Task: estimate the DFT-PBEsol result for SnFeRu2 [Fm-3m].
Answer: lowest zone-centre optic mode frequency (negative when imaginary) 186.5 cm⁻¹

Task: estimate the GFN1-xTB (tight binding) result for NiAs-type AlP [P63/mmc] (+0.5% biaxial strain in the (0001) plane).
Answer: lowest zone-centre optic mode frequency (negative when imaginary) 143.0 cm⁻¹

Q: What does PET-OMAD-S (machine-learned potential) give for ordered Sn0.5Si1.5GeC [Pmm2] (remark: doubtful: it relaxed to a cell whose proportions differ from the given one's by over 8%)?
A: The lowest zone-centre optic mode frequency (negative when imaginary) is 69.42 cm⁻¹.

Q: What does SevenNet-l3i5+D3(BJ) (machine-learned potential) give for AlB2N3 [P63/mmc] (at 1.5 GPa)?
A: The lowest zone-centre optic mode frequency (negative when imaginary) is -438.7 cm⁻¹.

Q: What does DFT-r2SCAN give for ordered AlSb0.75P0.25 [P-43m]?
A: The lowest zone-centre optic mode frequency (negative when imaginary) is 76.31 cm⁻¹.

Q: What does DFT-PBEsol give for Zn2MgSSe2 [P3m1]?
A: The lowest zone-centre optic mode frequency (negative when imaginary) is 46.55 cm⁻¹, the average high-frequency dielectric constant is 6.130, the directionally averaged long-wavelength refractive index is 2.476 and the signed birefringence (nε − nω) is -0.084.

Q: What does DFT-PBEsol give for InSc2N3 [P-3m1]?
A: The lowest zone-centre optic mode frequency (negative when imaginary) is 78.55 cm⁻¹, the average high-frequency dielectric constant is 9.697 and the directionally averaged long-wavelength refractive index is 3.114.

Task: estimate the DFT-PBEsol result for hexagonal close-packed Ti (+2.25% uniaxial strain along [0001]).
Answer: lowest zone-centre optic mode frequency (negative when imaginary) 123.8 cm⁻¹

Q: What does DFT (LDA) give for BiBaO2Cl [Cmcm] (-2% biaxial strain in the (001) plane)?
A: The lowest zone-centre optic mode frequency (negative when imaginary) is 79.53 cm⁻¹.

Q: What does DFT-PBEsol give for cubic perovskite AlLaO3 (+3% uniaxial strain along [111], other dimensions held)?
A: The lowest zone-centre optic mode frequency (negative when imaginary) is 102.2 cm⁻¹.

Q: What does DFT-PBEsol give for NbHfCN [P4/mmm] (+1.5% biaxial strain in the (001) plane)?
A: The lowest zone-centre optic mode frequency (negative when imaginary) is 169.9 cm⁻¹.

Task: estimate the PET-OMat-S (machine-learned potential) result for Sb3Fe2AlO9 [Cmmm].
Answer: lowest zone-centre optic mode frequency (negative when imaginary) -270.1 cm⁻¹

Task: estimate the DFT-PBE result for ordered Si0.5Sn0.5 [F-43m] (+2% uniaxial strain along [111]).
Answer: lowest zone-centre optic mode frequency (negative when imaginary) 324.4 cm⁻¹

Task: estimate the DFT (LDA) result for orthorhombic FeS2 (-0.8% uniaxial strain along [001]).
Answer: lowest zone-centre optic mode frequency (negative when imaginary) 213.6 cm⁻¹

Q: What does MACE-MPA-0 (machine-learned potential) give for PbSnCa2O6 [P4/mmm]?
A: The lowest zone-centre optic mode frequency (negative when imaginary) is -167.4 cm⁻¹.

Task: estimate the SevenNet-0 (machine-learned potential) result for Ti3NbO8 [C222].
Answer: lowest zone-centre optic mode frequency (negative when imaginary) 92.25 cm⁻¹

Q: What does DFT (LDA) give for zinc blende ZnS [F-43m] (+1% biaxial strain in the (001) plane)?
A: The lowest zone-centre optic mode frequency (negative when imaginary) is 286.5 cm⁻¹, the average high-frequency dielectric constant is 6.130, the directionally averaged long-wavelength refractive index is 2.476 and the signed birefringence (nε − nω) is -0.018.
Experimentally, unstrained ZnS (wurtzite, P63mc) has a size of the birefringence of 0.004 (single crystal, at 1400 nm). Experimentally, unstrained ZnS (zincblende, F-43m) has an electronic permittivity of 5.14 and a refractive index of 2.37 (average index).

Task: estimate the PET-MAD-S 1.6 (machine-learned potential) result for Ga6SbBi5 [Cm].
Answer: lowest zone-centre optic mode frequency (negative when imaginary) 36.62 cm⁻¹

Task: estimate the PBE+D3 result for BaAl4 [I4/mmm] (+4.5% biaxial strain in the (001) plane, other dimensions held).
Answer: lowest zone-centre optic mode frequency (negative when imaginary) 65.46 cm⁻¹

Task: estimate the PET-OMat-S (machine-learned potential) result for ordered Ta0.5Nb0.5WC2 [P2/m].
Answer: lowest zone-centre optic mode frequency (negative when imaginary) -144.7 cm⁻¹

Q: What does PET-MAD-S 1.6 (machine-learned potential) give for cubic ZrO2 [Fm-3m]?
A: The lowest zone-centre optic mode frequency (negative when imaginary) is 246.0 cm⁻¹.

Q: What does DFT-PBEsol give for ordered In0.5Al0.5N [Pmc21]?
A: The lowest zone-centre optic mode frequency (negative when imaginary) is 92.77 cm⁻¹.

Q: What does SevenNet-l3i5 (machine-learned potential) give for LuTi2S4I [P4/mmm]?
A: The lowest zone-centre optic mode frequency (negative when imaginary) is 26.62 cm⁻¹.

Q: What does PET-MAD-S 1.6 (machine-learned potential) give for ordered PbGe0.5Si0.5 [C222]?
A: The lowest zone-centre optic mode frequency (negative when imaginary) is 14.68 cm⁻¹.